Simulation summary

| formula | symmetry | case | experimental value | method | E_form [eV/atom] |
|---|---|---|---|---|---|
| tetragonal YBi2O4I | P4/mmm | - | - | r2SCAN+rVV10 | -2.2 |
| tetragonal Mn2Ni4GaSn | P4/mmm | - | - | r2SCAN | -0.3 |
| orthorhombic Li2MnSe2 | Ibam | - | - | r2SCAN+rVV10 | -1.2 |
| monoclinic UO2(OH)2·H2O | C2/c | - | UO3(H2O)2 (schoepite): formation enthalpy = -1826.1 kJ/mol (298.15 K, recommended weighted average, solution calorimetry) | r2SCAN+rVV10 | -1.9 |
| cubic perovskite KCaH3 | - | - | - | r2SCAN | -0.5 |
| tetragonal Cs2CrP2 | P42/m | - | - | r2SCAN+rVV10 | -0.4 |
| hexagonal V2CrB6 | P6/mmm | - | - | r2SCAN | -0.6 |
| hexagonal KPt2Zn3 | P6/mmm | - | - | r2SCAN | -0.4 |
| zircon-type YAsO4 | I41/amd | - | - | PBE | -2.4 |
| cubic Dy2SiTe | Fd-3m | - | - | r2SCAN | -1.3 |
| tetragonal K2MnCl5 | P4/mmm | - | - | r2SCAN+U | -1.8 |
| tetragonal ScFe2Ir5 | I4/mmm | - | - | PBE | -0.3 |
| rhombohedral KRuO3 | R-3 | - | - | PBE | -1.2 |
| Ti3Cd4C2 | R-3m | no spin | - | r2SCAN | -0.6 |
| PbO | Ibam | - | PbO (litharge, P4/nmm): formation enthalpy = -217.3 kJ/mol (298 K) | r2SCAN+rVV10 | -1.3 |
| 3R-Fe2Ga2S5 | - | - | - | r2SCAN+rVV10 | -0.6 |
| orthorhombic Cs3PdAu | Pnma | - | - | PBE | -0.1 |
| rutile-type ReO2 | - | - | ReO2 (phase not stated): formation enthalpy = -423 kJ/mol (298 K) | PBE | -1.3 |
| triclinic KPbVO4 | P-1 | - | - | r2SCAN | -2.2 |
| monoclinic SrTiSiO5 | C2/c | - | - | r2SCAN | -3.3 |
| trigonal RbTlW2O8 | P-3m1 | - | - | HSE06 | -1.8 |
| tetragonal YCd2 | I4/mmm | - | - | r2SCAN | -0.3 |
| hexagonal Zr5BeSn3 | P63/mcm | - | - | r2SCAN | -0.6 |
| tetragonal Eu5Au11In4 | I4 | - | - | PBE | -0.6 |